Computed values

According to B3LYP-D4/C-PCM with 12 explicit outer waters, [Cd(C₁₀H₁₂N₂O₈)(H₂O)]2− in water (pentagonal bipyramidal, singlet, ligand bound by 2 amine N and 4 carboxyl O; ligand, in any protonation state: ethylenediaminetetraacetate) has a mean cadmium–carboxyl oxygen bond length of 2.361 angstrom, an average Cd–N(amino) bond distance of 2.506 angstrom, a d_avg(Cd–OH₂) of 2.383 angstrom, a number of hydrogen bonds accepted from the solute by outer-shell water molecules of 2 and a total number of HBs accepted from the outer solvating waters of 11.

According to r2SCAN, diffusion of the pair of substitutional S and a vacancy on Si sites along the (101) twin boundary in MnP-type NiSi (remark: not checked against measurements) has a migration energy barrier in the [010] direction of 1.18 eV, a migration energy barrier in the [-101] direction of 1.42 eV, a lowest-direction migration energy relative to bulk of -0.29 eV and a migration barrier in the easiest direction minus the bulk's, plus the segregation energy of -0.47 eV.

At the r2SCAN level, platinum at the Σ5 (210)[001] symmetric tilt grain boundary in bcc molybdenum (replacing the most tightly squeezed molybdenum atom, one solute atom for every 0.89 nm²) (remark: this method missed its lab check) shows a segregation energy relative to a substitutional site in bulk Mo (negative = favorable segregation) of -0.91 eV.

At the binary-encounter-Bethe (BEB) theory on G0W0 levels//ωB97X-D3(BJ) level, gaseous TeCl(NHMe) (name: chloro(methylamido)tellurium) (remark: not checked against measurements) shows a total electron-impact ionization cross section Q_ion(10 eV) of 0.505 Å², a total electron-impact ionization cross section Q_ion(12 eV) of 1.40 Å², a total electron-impact ionization cross section Q_ion(15 eV) of 3.43 Å², a total electron-impact ionization cross section Q_ion(20 eV) of 6.79 Å², a total electron-impact ionization cross section Q_ion(30 eV) of 11.2 Å² and a total electron-impact ionization cross section Q_ion(50 eV) of 14.2 Å².

At the rev-vdW-DF2 level, the reaction Ir(CH2CHCHCH2)(Cp)* → Ir(cyclo[CCHCHCHCH])(CH2CHCHCH2)* + H* on Ir(111) precovered with 7.4 O per nm² (surface cell area 1.61 nm²) (remark: this method missed its lab check on clean surfaces' barriers) shows an energy barrier for the surface reaction from the adsorbed initial state of 0.43 eV and a TS energy shift, covered minus clean surface, gas-referenced of -0.10 eV.

At the r2SCAN+rVV10 level, Sr/W co-substituted HfO₂ (monoclinic, P21/c) with cation fractions of 3.12% and 3.12%, respectively (relaxed lattice parameters and positions (zero stress), one Hf₃₀SrWO₆₄ SQS, no configurational averaging) shows a CN_eff(O) of 3.4 and an average first-shell bond length of O of 2.122 angstrom.

According to HSE06, Si-site Tc in beta-Si₃N₄ (charge 0, spin 1/2, about Cs symmetry, nucleus: Tc with 4 N at 1.87 to 2.02 Å, part of the defect and with the most spin) (remark: transition-metal guests' couplings missed their lab check; the orbital term is left out, and may be large) has a smallest-magnitude principal value of the ⁹⁹Tc hyperfine tensor of -183 MHz, a ⁹⁹Tc principal hyperfine coupling constant of intermediate magnitude of -186 MHz, a largest-magnitude principal value of the ⁹⁹Tc hyperfine tensor of -567 MHz and a core-polarization correction to a_iso(⁹⁹Tc) of -69.8 MHz.

At the ωB97M-V/C-PCM//B3LYP-D4 level, Si-N cleavage by F⁻(aq) + NH₄⁺(aq) in Si(NHSiH₃)F₂-NHSiH₃ (SiN cluster model) (associative reaction path, 1 M etchant as a preformed complex, 3 added explicit waters) (remark: this method missed its lab check; a lower path may exist; ωB97M-V's Si-N barriers are far below those from measured etch rates) shows a Gibbs free energy barrier at 25 °C (largest rise from the reactants or any preceding minimum) of 51.5 kJ/mol and a log10 of the Eyring rate constant per bond (s⁻¹) at 25 °C and 1 M preassociated etchant of 3.8.

At the r2SCAN level, Ru in Fm-3m, cubic (stretched along [211], otherwise unconstrained) shows a min. phonon freq. (5% tensile strain, small-supercell q-points, excl. Γ acoustic modes, imaginary if < 0) of 0.37 THz.

At the r2SCAN+rVV10 level, a free-standing (110) film of 6 cation layers cut from rutile (P42/mnm) TiO2 (2×1 cell, bare, doped with 1 Si for Ti per 38 Å² cell, dopants in the second cation layer) (remark: not checked against measurements) shows a mean doping-induced bond-vector change in cation layer 1 from the dopant-side face of 0.04 angstrom, a mean doping-induced bond-vector change in cation layer 2 from the dopant-side face of 0.11 angstrom, a mean doping-induced bond-vector change in cation layer 3 from the dopant-side face of 0.05 angstrom, a mean doping-induced bond-vector change in cation layer 4 from the dopant-side face of 0.01 angstrom, a mean doping-induced bond-vector change in cation layer 5 from the dopant-side face of 0.01 angstrom and a mean doping-induced bond-vector change in cation layer 6 from the dopant-side face of 0.00 angstrom.

According to r2SCAN+rVV10//rev-vdW-DF2, the Si₂H₆* → SiH₃SiH₂* + H* reaction on CO-precovered (6.2 CO/nm²) RuSi(110) of CsCl type with Ru/Si termination (surface cell area 0.97 nm²) (remark: the same calculation in rev-vdW-DF2 missed its lab check on clean surfaces' barriers; the saddle has no imaginary mode on a rigid slab; any barrier to entering the layer is left out) has an apparent activation energy relative to the gas-phase reactant of -0.62 eV.

According to rev-vdW-DF2 on r2SCAN+rVV10 geometries, Sc adatom on freestanding h-BN (monolayer) with a Stone-Wales bond-rotation defect (remark: the same calculation in r2SCAN+rVV10 missed its lab check) has a binding energy at the most stable site, relative to the free atom (positive = bound) of 4.57 eV and an energy relative to an adatom on the pristine sheet at its deepest site of -4.03 eV.

At the r2SCAN + Landauer transport level, Ti substituting for Ni at the Σ3 (111)[1-10] symmetric tilt grain boundary in CsCl-type NiAl (3.52 solute atoms per nm²) (remark: this method missed its lab check on pure metals' clean boundaries; the solute changed the boundary's structure; may not be converged) shows a ΔRA relative to the clean boundary of 0.98 fΩ m², a resistance-area product of 1.68 fΩ m², an average reflection probability R of 64.5 % and an area-normalized Landauer conductance of 0.3837 ×10¹⁵ S/m².

According to DD-RSH-CAM, C-site Nb in Si₂CN₄ in Aea2, orthorhombic has a d_min(Nb–N), q = -3 of 1.81 angstrom, an off-center displacement of Nb (charge state -3) of 1.25 angstrom, a d_min(Nb–N), q = -5 of 1.84 angstrom and an off-center displacement of Nb (charge state -5) of 1.50 angstrom.

According to ωB97M-V/C-PCM//B3LYP-D4, aqueous Si–O hydrolysis (cluster: Si(OSiH₃)(OH)F-OSiH₃, model for: SiO₂, reagent: H2O, assisting species: NH₃) (3 added explicit waters, c(etchant) = 1 mol/L, along the associative path) (remark: this method missed its lab check; the change with temperature is unreliable) has a log10 of the pseudo-first-order Eyring rate constant per bond in s⁻¹ at 80 °C and 1 mol/L etchant of 3.1.

At the r2SCAN on HSE06 geometries level, a complex of O-site N and a missing Al atom in theta-Al₂O₃ (charge +1, spin 1/2, on the Al site with 4 O at a mean 1.77 Å and the O site with 3 Al at a mean 1.83 Å, about C1 symmetry, nucleus: Al with 6 O at 1.83 to 2.07 Å, 3.12 Å from the atom with the most spin) (remark: the isotropic part lacks core polarization) shows a ²⁷Al isotropic hyperfine coupling constant of 18.4 MHz and a ²⁷Al anisotropic hyperfine constant b (A∥ = a + 2b) of 2.48 MHz.

At the ωB97M-V//ωB97X-D3(BJ) level, the product complex for the gas-phase abstraction reaction Zn(C₂H₅)₂ + O → Zn(CH₃CH)(C₂H₅) + OH (2S+1 = 3) (remark: not checked against measurements) shows an enthalpy minus the summed enthalpies of the isolated reactants, all at 298 K of -197.1 kJ/mol.

At the LAK on r2SCAN geometries level, an O atom (bonded to 4 Zn; to 5 Zn without the defect; 3.41 Å from the defect) at an O vacancy (charge +2; the missing O was bonded to 1 In, 1 Ga and 2 Zn; nearest metals Zn at 1.5 Å, Ga at 2.3 Å, In at 2.4 Å, Ga at 3.2 Å and Zn at 3.3 Å) in a-InGaZnO₄ at a low density of 5.53 g/cm³ (remark: such values missed their lab check; a learned potential made the glass) shows an electric quadrupole coupling constant C_Q of the O-17 nucleus of -1.79 MHz.

At the rev-vdW-DF2 level, the band of the Mo-Cl stretch of Cl bonded to Mo (one mode per cell) at the reacting site after the step MoCl5 → MoCl4* + Cl* on clean monoclinic HfO₂(-111) surface (cell area 1.3 nm²) (remark: not checked against measurements; the product may have lower forms) shows an integrated IR absorption intensity per cell, polarised along the surface normal of 55 km/mol.

According to r2SCAN ΔSCF on r2SCAN+rVV10 geometries, a surface C atom (bonded to 3 C, and to C of the adsorbate; 0.1 Å above the adsorbate-free surface's top heavy atom) beside reacted SiMe3Cl (split into C2H6ClSi (on C) and CH3 (on C)) on hydrogen-free diamond(100) (2×1) symmetric-dimer surface (adsorbed at a surface density of 0.99 × 10¹⁴ per cm²) (remark: its lab check passed, but had no case like this; other products may be lower) has a binding energy Eb of the carbon 1s level with respect to the vacuum level of the surface without adsorbates (calibrated to one measured line) of 290.66 eV, a C 1s BE shift from the substrate signal of -0.29 eV, a C 1s XPS shift due to initial-state effects, measured from the substrate's own peak of -0.26 eV and a final-state component of the C 1s CLS (referenced to the substrate line) of -0.03 eV.

According to harmonic transition-state theory on rev-vdW-DF2, the reaction AlH2(Me-amd)* → AlH(Me-amd)* + H* on Al/Cu-terminated θ-CuAl2(101) (Me-amd: N,N'-dimethylacetamidinate) (remark: this method missed its lab check on barriers; no saddle, as the path falls straight to the products) has a 200 °C forward rate constant, log10(k/s⁻¹) of 11.7, a 300 °C forward rate constant, log10(k/s⁻¹) of 12.1, a 400 °C forward rate constant, log10(k/s⁻¹) of 12.4, a log10 of the reverse rate constant in s⁻¹ at 300 °C, per site at unit coverages of 9.4 and a log10 of the fraction of gas-phase collisions with the surface that lead to reaction at 300 °C of 0.0.

According to RPBE on rescaled r2SCAN geometries, an excess oxygen atom in a-Ni₅₀Zr₅₀ (single cell, highest saddle of the easiest percolating path, neighbours Ni 1.92, Zr 2.06, Zr 2.10, Zr 2.17 Å, no ZPE) (remark: not checked against measurements; a site's energy may be too low, if the glass itself settled; a most stable site has a host atom moved to another place, and a lower one may have been missed; for H in metallic glasses such barriers are mostly above the measured ones; a learned potential made the glass) has an Ea for diffusion of 1.68 eV.

According to optB88-vdW//rev-vdW-DF2, the reaction Hf(NH2)Cp2Cl2* → HfCp2Cl2* + NH2* on Hf/N-terminated HfN(100) (remark: the same calculation in rev-vdW-DF2 missed its lab check; an adsorbate's ring lies on the surface, and has nearly left its metal) has an energy barrier for the surface reaction from the adsorbed initial state of 1.34 eV.

At the harmonic transition-state theory on rev-vdW-DF2 level, the elementary step H₂O* → OH* + H* on EtCp-covered Rh(211) (1.7 EtCp nm⁻²) (surface cell area 1.78 nm²) (remark: this method missed its lab check on clean surfaces' barriers; any barrier to entering the layer is left out) shows a log₁₀ of the reaction probability per gas-surface collision at 300 °C, without blocking by the layer of -2.3.

According to r2SCAN, an In atom (bonded to 6 O; 3.79 Å from the defect) at an O vacancy holding one H (charge -1; as H on metal; the missing O was bonded to 4 In; nearest metals In at 1.9 Å, In at 1.9 Å, In at 2.2 Å, In at 2.7 Å and In at 3.9 Å) in amorphous multicomponent oxide with In, Ga and Zn cations in a mole ratio of 4:1:1 (remark: not checked against measurements; a learned potential made the glass; it may ionize in a larger cell; metals trap two of the electrons, and in HSE06 such forms are almost never as stable as charge +1; without the cell's charged background, about 0.2 eV higher per unit of positive charge; with the core hole its sign may differ) has an initial-state indium 1s core-electron binding energy minus its mean value in the film without defects of -0.06 eV and an initial-state In 1s core-level binding energy shift relative to the same atom in the defect-free structure of -0.14 eV.

According to HSE06 on r2SCAN geometries, an O atom (bonded to 3 Ga; 3.26 Å from the defect) at interstitial H (charge +1; as a hydroxyl; nearest metals Ga at 2.4 Å, Ga at 2.5 Å, Ga at 2.7 Å, Ga at 3.0 Å and Ga at 3.5 Å) in amorphous form of Ga₂O₃ (remark: such values missed their lab check; a learned potential made the glass; includes a lasting rearrangement of the glass) has an electric quadrupole coupling constant C_Q of the O-17 nucleus of 4.80 MHz.

According to transition-state theory on rev-vdW-DF2 on r2SCAN+rVV10 geometries, one N2 molecule in amorphous GeS₂ network (remark: not checked against measurements; a learned potential made the glass; uncertain by an order of magnitude or more; a real film may be far more permeable; in some cells the top is approximate, as no saddle converged, or one of the path's saddles is unconfirmed, so the barrier may be too low, or the energy may include a settling of the glass) has a decadic logarithm of the gas permeability coefficient in mol/(m s Pa), low-concentration limit, 25 °C, median of 5 model cells of -23.8, a decadic logarithm of the gas permeability coefficient in mol/(m s Pa), low-concentration limit, 200 °C, median of 5 model cells of -20.4 and a decadic logarithm of the gas permeability coefficient in mol/(m s Pa), low-concentration limit, 400 °C, median of 5 model cells of -18.7.

According to RPBE//r2SCAN+rVV10, the reaction O-H* + O-TiI3* → (O)2TiI2* + HI (later ligand exchange; following O-H* + TiI4 → O-TiI3* + HI; the grafted Ti is bonded to one O and one OH of the surface) on OH-terminated amorphous SiO₂ (4.1 OH/nm²) (1.45 nm² surface cell) (remark: not checked against measurements; one patch of a glass that a learned potential made) has a reaction energy ΔEr to the isolated products of -0.25 eV, a ΔE(ads. products), pre-desorption reaction energy of -0.09 eV and a desorption energy of the gaseous product of -0.15 eV.

According to LAK on r2SCAN geometries, a Zn atom (neighbours O at 1.91, 1.92, 1.93 and 2.16 Å; nearest metal Zn at 2.71 Å; 2.91 Å from the defect) at an O vacancy (charge +2; the missing O was bonded to 3 In and 1 Zn; nearest metals In at 2.3 Å, In at 2.5 Å, In at 2.6 Å, In at 2.8 Å and Zn at 2.9 Å) in a-InZnO (In:Zn = 2:1) (remark: such values missed their lab check; a learned potential made the glass; includes a lasting rearrangement of the glass) has a ⁶⁷Zn quadrupolar coupling constant C_Q of 26.8 MHz and a ηQ of 0.44.

At the HSE06 level, a complex of Ga-site Cd and Ga-site Cd in GaN (charge -1, spin 1/2, about Cs symmetry, nucleus: N with 3 Ga at 1.90 to 1.92 Å and 1 Cd at 2.17 Å, 3.32 Å from the atom with the most spin) shows an isotropic hyperfine parameter A_iso of ¹⁴N of 8.11 MHz, a ¹⁴N dipolar HFCC A_dip (A∥ = A_iso + 2A_dip) of 5.82 MHz, a spin density integrated over the atom's Voronoi cell of 0.110 electrons, a s-orbital spin population in the atom's PAW sphere of 0.004 electrons and a l = 1 component of the spin population in the atom's PAW sphere of 0.080 electrons.

According to r2SCAN with a full core hole, an O atom (neighbours In at 2.12 Å (which has 5 O), In at 2.13 Å (5 O), Ga at 2.20 Å (5 O), In at 2.38 Å (6 O); 2.22 Å from the defect) at an O vacancy (charge +2; the missing O was bonded to 4 In; nearest metals In at 2.2 Å, In at 2.3 Å, In at 2.3 Å, In at 2.5 Å and In at 3.6 Å) in amorphous In-Ga oxide (In:Ga = 2:1) (1 eV broadening, energy scale calibrated to ZnO's measured peak) (remark: not checked against measurements; a learned potential made the glass) has an O K-edge σ_abs at peak 1 of 4 of 0.90 Mb, an oxygen K-edge photoabsorption cross section at peak 2 of 4 of 0.90 Mb, a σ_abs at the 3rd of 4 O K-edge peaks of 0.80 Mb and a peak absorption cross section σ_peak at the oxygen K edge (4th peak out of 4) of 0.36 Mb.

According to PW6B95-D3(BJ)//ωB97X-D3(BJ), the gas-phase abstraction Ir(Me-amd)(CO)₂ + O → Ir(CH₃NC(CH₂)NCH₃)(CO)₂ + OH (Me-amd: N,N'-dimethylacetamidinate) (remark: the same calculation in ωB97M-V missed its lab check on activation energies) has an enthalpy barrier at 298 K with respect to the free reactants on the triplet potential energy surface of -26.7 kJ/mol.